Simulation summary

DFT-r2SCAN run on Mn12Ge5 [C2/m] finished: ρ_calc = 6.78 g/cm3, energy relative to competing phases = 52 meV atom⁻¹, cohesion energy = 3.54 eV/atom, density of states at the Fermi level = 0.47 per eV per atom
r2SCAN+rVV10 run on Ca2Ga3Si [Pmm2] finished: ρ_calc = 4.01 g/cm3, energy relative to competing phases = 3 meV atom⁻¹, cohesion energy = 3.64 eV/atom, density of states at the Fermi level = 0.26 per eV per atom
DFT-r2SCAN run on La(HCO2)3 [R3m] finished: ρ_calc = 3.28 g/cm3, energy relative to competing phases = 123 meV atom⁻¹, cohesion energy = 5.47 eV/atom
r2SCAN+rVV10 run on K2AuBi [Cmcm] finished: ρ_calc = 5.87 g/cm3, energy relative to competing phases = -23 meV atom⁻¹, cohesion energy = 2.54 eV/atom
DFT-r2SCAN run on Zr2CoP [P21/m] finished: ρ_calc = 6.77 g/cm3, energy relative to competing phases = 12 meV atom⁻¹, cohesion energy = 5.83 eV/atom, density of states at the Fermi level = 0.67 per eV per atom
r2SCANh run on AgSbTe [C2/m] finished: ρ_calc = 6.62 g/cm3, energy relative to competing phases = 41 meV atom⁻¹
DFT-r2SCAN run on Hf4TiC5 [R-3m] finished: ρ_calc = 11.33 g/cm3, energy relative to competing phases = 29 meV atom⁻¹, cohesion energy = 7.89 eV/atom, density of states at the Fermi level = 0.12 per eV per atom
r2SCAN+rVV10 run on MgTe [F-43m] finished: ρ_calc = 3.78 g/cm3, energy relative to competing phases = -492 meV atom⁻¹, cohesion energy = 3.19 eV/atom; vs experiment: MgTe (phase not stated): cohesive energy = 132 kcal/mol (four-coordinate structure); MgTe (wurtzite, P63mc): density = 3.86 g/cm³ (calculated (X-ray) density)
r2SCAN+rVV10 run on BaCaZn [Cmcm] finished: ρ_calc = 3.52 g/cm3, energy relative to competing phases = 32 meV atom⁻¹, cohesion energy = 2.18 eV/atom, density of states at the Fermi level = 0.80 per eV per atom
DFT-r2SCAN run on Sr2Co3O8 [R-3m] finished: ρ_calc = 5.06 g/cm3, energy relative to competing phases = 106 meV atom⁻¹, cohesion energy = 4.85 eV/atom
B3LYP run on Si28C3O [I-43m], no spin finished: ρ_calc = 2.43 g/cm3
r2SCAN+rVV10 run on W5Se2 [I4/mmm] finished: ρ_calc = 14.72 g/cm3, energy relative to competing phases = 319 meV atom⁻¹, cohesion energy = 6.71 eV/atom, density of states at the Fermi level = 0.41 per eV per atom